r2SCAN+U gives ZnNiP2O7 [P-1, triclinic] (T = 600 K) a lattice thermal conductivity along the a axis of 2.7 W/(m K), a b-direction phonon thermal conductivity kph of 2.4 W/(m K) and a lattice thermal conductivity along the c axis of 1.9 W/(m K).
PBEsol on HSE06 bands gives electrons in spinel ZnGa2O4 [Fd-3m] a maximum phonon energy of 85 meV.
HSE06 with spin–orbit coupling gives holes in SrCaGeS4 [P2_1/m, monoclinic] a thermoelectric power (TEP) at 600 K with doping of 1e+18 per cubic centimetre of 640 μV/K, a thermoelectric power (TEP) at 600 K with doping of 1e+19 per cubic centimetre of 443 μV/K, a thermoelectric power (TEP) at 600 K with doping of 1e+20 per cubic centimetre of 251 μV/K and a thermoelectric power (TEP) at 600 K with doping of 1e+21 per cubic centimetre of 78 μV/K.
HSE06 with spin–orbit coupling gives conduction electrons in W2SeS3 [Pm, monoclinic] a (PF/τ)_max (300 K, abs(S) ≥ 100 μV/K) of 10 ×10¹⁰ W/(m K² s).
DFT (r2SCAN) gives ZrTiO4 [P2/c] an rms displacement of Zr along the a axis at 298 K of 0.059 Å, a √⟨u_b²⟩ of Zr at 298 K of 0.058 Å, a u_rms of Zr along c at 298 K of 0.058 Å, an rms displacement of Ti along the a axis at 298 K of 0.058 Å, a √⟨u_b²⟩ of Ti at 298 K of 0.061 Å and a u_rms of Ti along c at 298 K of 0.056 Å.
r2SCAN with spin–orbit coupling predicts that holes in SrAg2O4 [I41/a] (remark: The undoped crystal's own electrons and holes change the coefficient by 10 μV/K or more up to 10¹⁹ per cm³ at 900 K, and the second set's often at heavier doping and lower temperature too. Those values hang on the gap, and on giving electrons and holes the same relaxation time. r2SCAN usually makes a gap too narrow. HSE06 gives these bands a gap of 2.47 eV; The holes are so heavy that they may hop rather than move in bands, which the calculation assumes) has a thermoelectric power (TEP) at room temperature with doping of 1e+18 per cubic centimetre of 789 μV/K, a thermoelectric power (TEP) at room temperature with doping of 1e+19 per cubic centimetre of 591 μV/K, a thermoelectric power (TEP) at room temperature with doping of 1e+20 per cubic centimetre of 392 μV/K and a thermoelectric power (TEP) at room temperature with doping of 1e+21 per cubic centimetre of 194 μV/K.
r2SCAN+rVV10 and r2SCAN gives Zn2In2S5 [P63mc] a mean polar LO phonon energy of 33 meV.
r2SCAN+U predicts that 4H-BaMnO3 [P63/mmc] (at 600 K) has a lattice thermal conductivity along the a axis of 3.3 W/(m K), a b-direction phonon thermal conductivity kph of 3.3 W/(m K) and a lattice thermal conductivity along the c axis of 3.7 W/(m K).
HSE06 with spin–orbit coupling gives holes in MgSnF4 [P-1, triclinic] a thermoelectric power (TEP) at 900 K with doping of 1e+18 per cubic centimetre of 725 μV/K, a thermoelectric power (TEP) at 900 K with doping of 1e+19 per cubic centimetre of 526 μV/K, a thermoelectric power (TEP) at 900 K with doping of 1e+20 per cubic centimetre of 328 μV/K and a thermoelectric power (TEP) at 900 K with doping of 1e+21 per cubic centimetre of 136 μV/K.
HSE06 with spin–orbit coupling predicts that conduction electrons in PtSiSb [Pbca, orthorhombic] has a thermoelectric power (TEP) at 900 K with doping of 1e+18 per cubic centimetre of 118 μV/K, a thermoelectric power (TEP) at 900 K with doping of 1e+19 per cubic centimetre of -12 μV/K, a thermoelectric power (TEP) at 900 K with doping of 1e+20 per cubic centimetre of -220 μV/K and a thermoelectric power (TEP) at 900 K with doping of 1e+21 per cubic centimetre of -112 μV/K.
HSE06 with spin–orbit coupling predicts that conduction electrons in BaMg2Al2N4 [Cm, monoclinic] has a maximum S²σ/τ at room temperature of 7.0 ×10¹⁰ W/(m K² s), a maximum S²σ/τ at 600 K of 22 ×10¹⁰ W/(m K² s) and a maximum S²σ/τ at 900 K of 39 ×10¹⁰ W/(m K² s).
r2SCAN with spin–orbit coupling predicts that DyMoB4 [Pbam, orthorhombic] (remark: The undoped crystal's own electrons and holes change the coefficient by 10 μV/K or more up to 10¹⁸ per cm³ at 300 K, up to 10¹⁹ at 600 K and up to 10²⁰ at 900 K, and the second set's often at heavier doping and lower temperature too. Those values, of which some even have their sign reversed, hang on the gap, and on giving electrons and holes the same relaxation time. r2SCAN usually makes a gap too narrow. In the DFT code and without spin-orbit coupling, HSE06 gives these bands a gap of 0.49 eV) has an intrinsic Seebeck coefficient at room temperature of 48 μV/K, an intrinsic Seebeck coefficient at 600 K of 9 μV/K and an intrinsic Seebeck coefficient at 900 K of -13 μV/K.
r2SCAN+U gives CrMoF6 [R-3, rhombohedral] (T = 600 K) a phonon frequency at 50% of cumulative κ_lat (grain size 100 nm) of 74 cm-1 and a phonon frequency at 90% of cumulative κ_lat (grain size 100 nm) of 247 cm-1.
DFT (r2SCAN) gives NaPr(SeO4)2 [P-1] (at 300 K) an intragrain lattice thermal conductivity along a for a grain size of 100 nm of 1.2 W/(m K), a b-axis lattice thermal conductivity of a single 100 nm grain of 1.0 W/(m K) and a single-grain lattice thermal conductivity κl (c axis, 100 nm grain) of 1.0 W/(m K).
HSE06 with spin–orbit coupling predicts that Bi2Te3 [Fmm2] has an equilibrium electron-hole pair density of the undoped crystal at room temperature of 5.2e+17 cm^-3, an equilibrium electron-hole pair density of the undoped crystal at 600 K of 8.7e+18 cm^-3 and an equilibrium electron-hole pair density of the undoped crystal at 900 K of 2.8e+19 cm^-3.
DFT (r2SCAN) gives BaSrRhO3 [C2/m] an rms displacement of Ba along the a axis at 298 K of 0.077 Å, a √⟨u_b²⟩ of Ba at 298 K of 0.085 Å, a u_rms of Ba along c at 298 K of 0.082 Å, an rms displacement of Sr along the a axis at 298 K of 0.076 Å, a √⟨u_b²⟩ of Sr at 298 K of 0.082 Å and a u_rms of Sr along c at 298 K of 0.080 Å.